1. TmVO₄ in I4₁/amd, temperature: 300: r²SCAN+U largest eigenvalue of κ_lat (r2SCAN+U, phonon BTE, T = 300 K) 8.38 W/(m·K), r2SCAN+U BTE mean phonon thermal conductivity at 300 K neglecting phonon-isotope scattering 7.43 W/(m·K), Γ_4ph/Γ_total of heat-carrying phonons at 300 K (r2SCAN+U, BTE) 6.5 %, Λ_50 (r2SCAN+U phonon BTE, 300 K) 30.0 nm, lattice thermal conductivity along the a axis at 300 K from the Boltzmann transport equation with r2SCAN+U 6.95 W/(m·K), b-axis lattice thermal conductivity κ_l at T = 300 K from Boltzmann transport theory at the r²SCAN+U level 6.95 W/(m·K)
2. ordered Sn₀.₅Ge₀.₂₅Si₀.₂₅ in I4̄2d, (116) face: r2SCAN meta-GGA (remark: may be polar) surface energy 0.9 J m-2
3. Ti₃GaN in Cmcm: r2SCAN meta-GGA compression modulus 167 GPa
4. La₄MgTi₃O₁₂ in P1̄, (112) face: r2SCAN meta-GGA vacuum work function 3.0 eV
5. Sr₂FeTaO₆ in P2₁/c: Meep, on r²SCAN with the gap of HSE06 WGP extinction ratio at 248 nm 12.4 dB, optical transmission through the wire-grid polarizer (WGP) at 248 nm 64 %
6. CaCuSn in F4̄3m: r2SCAN meta-GGA cell volume per atom 23 Å³/atom
7. Ca₄MgSn₃ in I4/mcm: r²SCAN+rVV10 formation energy -0.7 eV/atom
8. ZnMnSi₂O₆ in C2/c: derived from displacements and Berry phases for the dielectric response (r²SCAN) frequency of the softest polar mode 81 cm-1
9. Ti₃AlO in Cmcm: r²SCAN, from the optical spectrum Drude plasma energy ħω_p 3.06 eV
10. kawazulite (Bi₂Te₂Se), temperature: 600, bands: hse06, carriers: electrons, doping: 19: perturbation theory (r²SCAN) high-frequency dielectric constant used as input to AMSET 19.8
11. NbBO4 in I41/amd: r²SCAN+rVV10 mass density 5.25 g/cm^3, formation energy ΔE_cp relative to the most competing phases -68 meV atom⁻¹, atomization energy per atom 6.90 eV/atom; vs measured: density 5.27 g/cm³ (zircon type, X-ray density)
12. Ag₃FeV₂O₈ in C2/c: r2SCAN meta-GGA (remark: without scattering by spins) lattice thermal conductivity along the a axis at 300 K from the Boltzmann transport equation with r2SCAN 1.06 W/(m·K), lattice thermal conductivity along the b axis at 300 K (BTE, r2SCAN) 0.92 W/(m·K), κ_ph ∥ c (300 K, BTE, r2SCAN) 0.75 W/(m·K), isotropic average of the lattice thermal conductivity tensor at 300 K without isotopic disorder (phonon Boltzmann equation, r2SCAN meta-GGA) 0.91 W/(m·K), largest principal value of the r2SCAN BTE lattice thermal conductivity tensor at 300 K 1.07 W/(m·K)
13. TlNbS₂ in P6̄m2: r2SCAN meta-GGA mass density 7.23 g/cm^3, formation energy ΔE_cp relative to the most competing phases 8 meV atom⁻¹, atomization energy per atom 4.64 eV/atom, DOS at E_F 0.45 per eV per atom
14. Sm2Te3 in Pnma: r2SCAN meta-GGA formation energy -1.7 eV/atom
15. Cu6CrO8Cl in Fm-3m: r²SCAN+U formation energy -1.0 eV/atom
16. Hf₂AuAl₃ in R3̄m, (011̄2) face: r²SCAN+rVV10 surface energy 2.2 J m-2